Calculations on Ir(C2H4)2Cp adsorbed on Al/Ir-terminated IrAl(110) with detailed balance with unit sticking on r²SCAN+rVV10//rev-vdW-DF2 (remark: the same calculation in rev-vdW-DF2 missed its lab check on binding energies) yield a log10 of the rate constant for desorption in s⁻¹ at 200 °C of 9.2, a log10 of the rate constant for desorption in s⁻¹ at 300 °C of 10.6 and a log10 of the rate constant for desorption in s⁻¹ at 400 °C of 11.5.

With HSE06-D3(BJ)//r²SCAN+rVV10, we obtain for the reaction P (adatom) + Ge (top layer) → P (top layer) + Ge (adatom) (an adatom's exchange into the top layer) on clean Si(001)-(2×1) surface with Ge as the topmost atomic layer (2.36 nm² slab cell) (remark: not checked against measurements; its electronic state is in doubt) an E_a of 0.70 eV and a reverse activation barrier E_a(rev) of 0.90 eV.

Calculations on an In atom (bonded to 5 O; 3.77 Å from the defect) at an O vacancy (charge +2; the missing O was bonded to 3 In; nearest metals In at 2.3 Å, In at 2.5 Å, In at 3.0 Å, In at 3.2 Å and In at 3.3 Å) in amorphous In-Ga-Zn oxide (In:Ga:Zn = 5:1:6) with r2SCAN meta-GGA (remark: not checked against measurements; a learned potential made the glass; includes a lasting rearrangement of the glass; without the cell's charged background, about 0.2 eV higher per unit of positive charge; with the core hole its sign may differ) yield an initial-state contribution to the In 1s binding energy shift from the average over In atoms in the defect-free film of 0.23 eV and an initial-state ΔBE(In 1s) vs. the same atom without the defect of 0.18 eV.

Calculations on an In atom (with a share of the trapped electrons; neighbours O at 2.18, 2.18, 2.45 and 2.53 Å; nearest metal Ga at 2.67 Å; 3.57 Å from the defect) at interstitial H (charge -1; as a hydroxyl; nearest metals Ga at 2.5 Å, Ga at 2.5 Å, Ga at 2.7 Å, Ga at 3.0 Å and Ga at 3.1 Å) in amorphous In-Ga oxide (In:Ga = 1:5) with HSE06 ΔSCF on r²SCAN geometries (remark: not checked against measurements; a learned potential made the glass; metals trap two of the electrons, and in HSE06 such forms are almost never as stable as charge +1; includes a lasting rearrangement of the glass; without the cell's charged background, about 0.2 eV higher per unit of positive charge) yield an In 3d core-level binding energy shift relative to the In average in the defect-free film of -0.62 eV.

With PBEsol + Landauer transport, we obtain for phosphorus at a Σ19 [1-10](116) symmetrical tilt grain boundary in body-centered cubic molybdenum (substitutional (Mo replaced), solute loading 1.63 atoms per nm²) (remark: the same calculation in r2SCAN missed its lab check on pure metals' clean boundaries; may not be converged) an increase in resistance-area product over the clean boundary of 0.046 fΩ m², a specific resistance of 0.865 fΩ m², an average electron reflection coefficient of 52.4 % and an area-normalised Landauer conductance, G/A of 0.6054 ×10¹⁵ S/m².

Calculations on the fragmentation pathway [BH2Br]⁺ → BHBr + [H]⁺ (gas phase) with ωB97M-V//ωB97X-D3(BJ) (remark: not checked against measurements) yield a 0 K dissociation energy of 7.24 eV.

With r2SCAN meta-GGA, we obtain for an O atom (bonded to 1 In and 3 Zn; to 2 In and 2 Zn without the defect; 3.09 Å from the defect) at interstitial H (charge -1; as a hydroxyl; nearest metals Zn at 2.3 Å, Zn at 2.3 Å, Zn at 2.4 Å, Zn at 2.5 Å and Zn at 2.7 Å) in amorphous InZnO_x (In/Zn = 1/3) (remark: not checked against measurements; a learned potential made the glass; it may ionize in a larger cell; metals trap two of the electrons, and in HSE06 such forms are almost never as stable as charge +1; includes a lasting rearrangement of the glass; without the cell's charged background, about 0.2 eV higher per unit of positive charge; with the core hole its sign may differ) an initial-state contribution to the O 1s binding energy shift from the average over O atoms in the defect-free film of -0.59 eV and an initial-state ΔBE(O 1s) vs. the same atom without the defect of -0.49 eV.

Calculations on the reaction Si-CH3 + H2O → Si-OH + CH4 of one molecule with one Si-CH3 bond in a-SiC:H (42 at.% H, Si40C44H60) (at a representative 1.88 Å Si–C bond, with the attacked Si coordinated by 4 C, and the leaving C by 3 H and 1 Si at 106°, 108° and 120° to that bond) with PBE0-D3(BJ) on r²SCAN+rVV10 geometries (remark: not checked against measurements; the glass is a bond-switching model) yield a pre-reactive complex energy relative to the separated reactants (free molecule and empty glass) of -0.21 eV.

With r2SCAN meta-GGA, we obtain for an O atom (bonded to 1 In and 3 Zn; 3.47 Å from the defect) at interstitial H (charge -1; as a hydroxyl; nearest metals Zn at 2.3 Å, Zn at 2.3 Å, Zn at 2.6 Å, Zn at 2.7 Å and Zn at 2.9 Å) in amorphous In-Zn oxide (In:Zn = 1:5) (remark: not checked against measurements; a learned potential made the glass; it may ionize in a larger cell; metals trap two of the electrons, and in HSE06 such forms are almost never as stable as charge +1; without the cell's charged background, about 0.2 eV higher per unit of positive charge; with the core hole its sign may differ) an initial-state contribution to the O 1s binding energy shift from the average over O atoms in the defect-free film of -0.19 eV and an initial-state ΔBE(O 1s) vs. the same atom without the defect of 0.06 eV.

With transition-state theory on r²SCAN+rVV10, we obtain for one Ar atom in amorphous sp²-BN (diffusion bottleneck in one simulation cell, ring of 8 B + 8 N, center 2.03 Å from the nearest unperturbed host atom, closest contact d(Ar–B) = 2.45 Å) (remark: not checked against measurements; the glass is a bond-switching model; uncertain by an order of magnitude or more; a real film may be far more permeable) a log10 permeability coefficient (mol m⁻¹ s⁻¹ Pa⁻¹) for that cell at 25 °C, dilute gas of -48.3, a log10 permeability coefficient (mol m⁻¹ s⁻¹ Pa⁻¹) for that cell at 200 °C, dilute gas of -35.7 and a log10 permeability coefficient (mol m⁻¹ s⁻¹ Pa⁻¹) for that cell at 400 °C, dilute gas of -29.3.

With r2SCAN meta-GGA, we obtain for an O atom (of a hydroxyl; neighbours Ga at 1.90 Å (which has 4 O), Ga at 2.06 Å (5 O); H at 1.002 Å; 1.0 Å from the defect) at an O vacancy holding two H (charge +2; as one H on metal and a hydroxyl; the missing O was bonded to 1 Ga and 2 Zn; nearest metals Ga at 2.1 Å, Zn at 2.2 Å, Zn at 2.5 Å, Zn at 3.3 Å and Ga at 3.9 Å) in low-density non-crystalline InGaZnO4 (mass density 5.53 g/cm³) (remark: such values missed their lab check; a learned potential made the glass; the sign means little, as η is near 1) an electric quadrupole coupling constant C_Q of the O-17 nucleus of 4.92 MHz and an asymmetry η_Q of the quadrupole coupling tensor of 0.81.

Calculations on SiCl(CH3)2* dissociation into SiClCH3* and CH3* on Cu(111) with r²SCAN+rVV10//rev-vdW-DF2 (remark: the same calculation in rev-vdW-DF2 missed its lab check) yield an E_a from the adsorbed reactant of 1.17 eV.

With r²SCAN+rVV10, we obtain for a free-standing wurtzite (P6_3mc) GaN(0001) slab with 6 cation layers (2×2 lateral cell of 35 Å², positive face decorated with OH⁻ and negative face with H⁺, 3 per face per cell) (remark: not checked against measurements) a mean d(M–N_3c) at the P⁻ surface of 1.88 Å, a mean Bader charge q_B of nitrogen with 3 cation neighbours at the negatively polarised face of -1.60 e, a mean length of the bonds from NH to its 3 coordinating metal ions at the negative polar termination of 1.96 Å and an avg. Bader partial charge of NH (bound to 3 cations, negative polar surface) of -1.10 e.

With r²SCAN+rVV10 on rescaled r²SCAN geometries, we obtain for the bound C–vacancy pair, with the vacancy on the N site, in NTi2 (P4_2/mnm) (C–Ti coordination number 6, E_f(V_N) included, reference states: diamond and elemental N) (remark: not checked against measurements) a solution energy without ZPE correction of 2.07 eV.

With optB88-vdW//r²SCAN+rVV10, we obtain for the reaction Si(OH)(OtBu)3 → Si(OH)(OtBu)2* + OtBu* (Si(OH)(OtBu)3 = tris(tert-butoxy)(hydroxy)silane) on clean Ru(0001) (lateral cell area: 1.01 nm²) (remark: r2SCAN+rVV10 missed its lab check on barriers; crowded by its periodic images) an activation barrier from the adsorbed state of 0.69 eV and a transition-state level, with the zero of energy at the separated reactants of -1.01 eV.

Calculations on a hydroxyl's O at an O vacancy holding two H (charge +2) in am-Ga2O3 with LAK ΔSCF on r²SCAN geometries (remark: a learned potential made the glass) yield a 1σ spread of the O 1s core-level binding-energy shift over 4 sites of 0.25 eV.